Simulation summary

1. BaLaB₂O₆ (space group C2/c): HSE calculated bandgap energy 0.00 eV
2. CuBiOS (space group P4/nmm): r2SCAN shifted to the HSE06 gap+SOC ordinary-ray index of refraction at a wavelength of 589 nm 3.92, nc(589 nm) 3.91
3. Rh₅TiZr₂ (space group Pbam): r²SCAN unscreened free-carrier plasma energy ħω_p 3.09 eV, unscreened plasma energy (minimum over polarisation directions) 2.90 eV, lowest plasmon frequency 10.07 eV, absorptance averaged over the solar spectrum in the opaque limit 43 %, visible light transmission (VLT) through a 10 nm film 19 %, spectral extent of optical hyperbolicity 0.00 eV
4. ZnCu₂Ba (space group Pmmn): r²SCAN Ba 5d projected DOS at the Fermi level (states/eV per Ba atom) 1.05, Cu 3d projected DOS at the Fermi level (states/eV per Cu atom) 0.11, Zn 3d projected DOS at the Fermi level (states/eV per Zn atom) 0.010
5. Ti5NbAl2 (space group I4/mmm): r²SCAN Ti 3d orbital occupancy per atom 2.9, mean energy of the filled titanium 3d states measured from the Fermi level -1.24 eV, Nb 4d orbital occupancy per atom 4.5, mean energy of the filled niobium 4d states measured from the Fermi level -1.38 eV, Al 3p orbital occupancy per atom 2.5, mean energy of the filled aluminum 3p states measured from the Fermi level -2.45 eV
6. C6H12PN3 (space group R3m): r2SCAN+rVV10 formation energy from the elements -0.05 eV atom⁻¹
7. PdNaKH₄ (space group I-4m2): HSE calculated bandgap energy 3.53 eV
8. ordered LaRh₂In₀.₅Ga₁.₅ (space group P-4m2): r²SCAN imaginary part of the interband dielectric function at 3 eV 12, imaginary part of the interband dielectric function at 5 eV 5.8